GaMnNi3 in C2/m, #12
functional: r2SCAN
mass per unit volume: 8.59 g/cm3
energy relative to the most stable decomposition products: 24 meV per atom
cohesive energy (E_coh): 4.31 eV per atom
N(EF): 0.54 per eV per atom

AlVZn2 in P4/mmm, #123, no spin
functional: r2SCAN
mass per unit volume: 6.31 g/cm3
cohesive energy (E_coh): 3.00 eV per atom
N(EF): 0.283 per eV per atom

Bi2CoO7S in Pbcm, #57
functional: r2SCAN+U+rVV10
mass per unit volume: 6.90 g/cm3
energy relative to the most stable decomposition products: 2 meV per atom

Ta24W7Mn in Fmmm
functional: r2SCAN
mass per unit volume: 17.07 g/cm3
energy relative to the most stable decomposition products: 16 meV per atom
cohesive energy (E_coh): 7.86 eV per atom
N(EF): 0.85 per eV per atom

AgInS2 in Pna21, #33
functional: r2SCAN+rVV10
mass per unit volume: 4.91 g/cm3
energy relative to the most stable decomposition products: -9 meV per atom
cohesive energy (E_coh): 3.55 eV per atom
expt.: AgInS2 (chalcopyrite, I-42d): density 5 g/cm³ (X-ray)

AsRhSb in P21/c, #14
functional: r2SCAN
mass per unit volume: 8.41 g/cm3
energy relative to the most stable decomposition products: -24 meV per atom
cohesive energy (E_coh): 4.18 eV per atom
expt.: density 8.55 g/cm³ (arsenopyrite, 298 K)

Mg2(BO3)F in Pnma
functional: r2SCAN
mass per unit volume: 3.09 g/cm3
energy relative to the most stable decomposition products: 4 meV per atom
cohesive energy (E_coh): 5.82 eV per atom

alpha-GeMg2O4
functional: r2SCAN
mass per unit volume: 4.05 g/cm3
energy relative to the most stable decomposition products: 22 meV per atom
cohesive energy (E_coh): 5.20 eV per atom
expt.: density 4.04 g/cm³ (olivine)

CoS16Se16Y15 in P1, #1
functional: r2SCAN
mass per unit volume: 4.50 g/cm3
energy relative to the most stable decomposition products: 37 meV per atom
cohesive energy (E_coh): 5.03 eV per atom

CrMgO4 in Cmcm, #63
functional: r2SCAN
mass per unit volume: 3.22 g/cm3
energy relative to the most stable decomposition products: -82 meV per atom
cohesive energy (E_coh): 5.04 eV per atom

Cr2O12V3 in Pbcn, #60
functional: r2SCAN
mass per unit volume: 3.07 g/cm3
energy relative to the most stable decomposition products: 99 meV per atom
cohesive energy (E_coh): 5.46 eV per atom
N(EF): 0.21 per eV per atom

Na3O12SrTa4 in Amm2, #38
functional: r2SCAN
mass per unit volume: 7.31 g/cm3
energy relative to the most stable decomposition products: -3 meV per atom
cohesive energy (E_coh): 6.52 eV per atom
N(EF): 0.16 per eV per atom